First-principles data

Formula	Symmetry	Functional	Remark	Magnetization M [μB/atom]
B2 ScRu	Pm-3m	PBEsol	-	0.00
orthorhombic Ti3Se	Cmcm	r2SCAN	-	0.00
tetragonal Ca6AuIn2	P4_2/mnm	r2SCAN	-	0.00
orthorhombic Rh2AgZn3	Cmmm	r2SCAN+rVV10	-	0.00
monoclinic CuHg12Cd11O24	C2/m	r2SCAN	the magnetic order is undecided	0.02
monoclinic LiSi2P3	Cc	HSE06	-	0.00
monoclinic ZrSnTe4	P2/m	r2SCAN	-	0.00
hexagonal KNi2In9	P6/mmm	r2SCAN+rVV10	-	0.00
monoclinic BaC2O2N4·3H2O	P2_1/c	r2SCAN+rVV10	-	0.00
hexagonal Y5Ge3	P6_3/mcm	revTPSS	-	0.00
hexagonal NaBC	P6_3/mmc	r2SCAN+rVV10	-	0.00
Fe2CoB2	Cmmm	r2SCAN	-	1.32
orthorhombic CsSmCdSe3	Cmcm	r2SCAN+rVV10	4f moments left out	0.00
orthorhombic UTaO5	P222_1	r2SCAN	-	0.00
hexagonal LaMgHg	P-62m	r2SCAN+rVV10	-	0.00
tetragonal Sr16GaRh7Ta8O48	I4/m	r2SCANh	-	0.00
PrVO4	I41/amd	r2SCAN	4f moments left out	0.00
triclinic Ti7Mo(CO3)16	P-1	r2SCAN	the magnetic order is undecided	0.03
rhombohedral TlAsSe3	R3m	r2SCAN+rVV10	-	0.00
tetragonal BeGeSb2	I-42d	r2SCAN	-	0.00
trigonal Co2PtTe6	P-31m	PBEsol	-	0.00
millerite (NiS)	R3m	r2SCAN	-	0.00
cristobalite-type boron orthophosphate	I-4	HSE06	-	0.00
trigonal AlGeSe3	P-31m	r2SCAN	-	0.00
rhombohedral NaCd4As3	R-3m	r2SCAN	-	0.00
orthorhombic HfTi2N	C222_1	r2SCAN	-	0.00
Sc6GaS4	Cmcm	PBEsol	-	0.00
triclinic Bi7Ta3O18	P1	HSE06	-	0.00
triclinic bismuth orthoniobate (BiNbO4)	P-1	HSE06	-	0.00
ZnSiBiSb	R3m	r2SCAN+rVV10	-	0.00
rhombohedral Ca3Y4S8	R-3m	r2SCAN	-	0.00
TiNb4Mo3	P4mm	r2SCAN	-	0.00